Simulation summary

CdHfCl₆ (P3̄1c) by r2SCAN+rVV10 → splitting of the top two valence bands 0.00 eV
BiMg₂O₂(PO₄) (Cmcm) by DFT-r2SCAN → splitting of the top two valence bands 0.00 eV
Cs₂GeI₄ (I4/mmm) by r2SCAN+rVV10 → splitting of the top two valence bands 1.07 eV
BaNiS₂ (Cmcm) by DFT-r2SCAN → splitting of the top two valence bands 0.37 eV
NH₄BePO₄ (Pna2₁) by DFT-r2SCAN → splitting of the top two valence bands 0.03 eV
AgBi₂SbO₆ (R3) by DFT-r2SCAN → splitting of the top two valence bands 0.13 eV
RbCuH₂F₈ (C2/m) by DFT-r2SCAN → splitting of the top two valence bands 0.04 eV
LiCuSn2Cl6 (R3) by r2SCAN+rVV10 → splitting of the top two valence bands 0.00 eV
PtO₂N₂ (R3̄m) by r2SCAN+rVV10 → splitting of the top two valence bands 1.13 eV
C₉H₁₃ClN₂O₅ (P1̄) by r2SCAN+rVV10 → splitting of the top two valence bands 0.00 eV
Tl₂CdGeBr₆ (R3) by r2SCAN+rVV10 → splitting of the top two valence bands 0.81 eV
Ca₄AsSe₂Cl (I4/mmm) by r2SCAN+rVV10 → splitting of the top two valence bands 0.00 eV